formula & space group & theory & result \\
\hline
Ag1 Mg3 Pd2 Y3 & P-62m, hexagonal & r²SCAN & imaginary part of the dielectric constant due to interband transitions at 3 eV 9.1; imaginary part of the dielectric constant due to interband transitions at 5 eV 4.5 \\
MgAg3 & P63/mmc & r²SCAN & average atomic basin volume of magnesium from Bader analysis 6.2 Å³; average atomic basin volume of silver from Bader analysis 21.2 Å³ \\
Al1 Hf2 In1 & P4/mmm, tetragonal & r²SCAN & imaginary part of the dielectric constant due to interband transitions at 3 eV 14; imaginary part of the dielectric constant due to interband transitions at 5 eV 11 \\
Ag6 In1 Sb1 & P4/mmm, tetragonal & r²SCAN & nearest-neighbour spacing d(Ag–Ag) 2.96 Å; distance between the nearest silver and indium atoms 2.96 Å; distance between the nearest silver and antimony atoms 2.97 Å \\
SrBr$_{2}$ (strontium bromide) & Pnma, orthorhombic & r2SCAN + SOC & spin-orbit-induced spin splitting in the valence band 0.00 meV; valence-band spin-splitting strength α$_{v}$ 0.00 eV Å; spin splitting Δ$_{CB}$ 0.00 meV; spin-splitting coefficient α for conduction electrons 0.00 eV Å \\
MoRuP & Pnma & r²SCAN & number of electrons in occupied 4d states per Mo atom 5.3; centroid of the occupied Mo 4d PDOS (E$_{F}$ = 0) -2.82 eV; number of electrons in occupied 4d states per Ru atom 7.2; centroid of the occupied Ru 4d PDOS (E$_{F}$ = 0) -3.27 eV; number of electrons in occupied 3p states per P atom 3.4; centroid of the occupied P 3p PDOS (E$_{F}$ = 0) -5.67 eV \\
Ag6 Hf1 Zr1 & Pmm2, orthorhombic & r²SCAN & nearest-neighbour spacing d(Ag–Ag) 2.86 Å; distance between the nearest hafnium and silver atoms 2.88 Å; distance between the nearest zirconium and silver atoms 2.89 Å \\
C14 TbMg$_{2}$ & - & r²SCAN & nearest-neighbour spacing d(Mg–Mg) 2.95 Å; distance between the nearest terbium and magnesium atoms 3.53 Å \\
TlIn2GaF6 & R-3 & r²SCAN & ΔE(VB1–VB2) 0.73 eV \\
Ga7 Rb1 & R-3m, rhombohedral & r²SCAN & elastic shear modulus 22.5 GPa; elastic modulus (E) 57.9 GPa; Poisson's ratio ν 0.29; density ρ 5.30 g/cm³; K 45.4 GPa; universal anisotropic index 0.85 \\
Ba2Ni4Ga3Ge & P-4m2 & r²SCAN & imaginary part of the dielectric constant due to interband transitions at 3 eV 6.8; imaginary part of the dielectric constant due to interband transitions at 5 eV 5.3 \\
FeB2 & Pnma & r²SCAN & elastic shear modulus 255 GPa; elastic modulus (E) 608 GPa; Poisson's ratio ν 0.19; density ρ 6.06 g/cm³; K 325 GPa; universal anisotropic index 0.08 \\